* MgTi4Co5 [P4/mmm], (105) surface: r2SCAN E_vac − EF 4.26 eV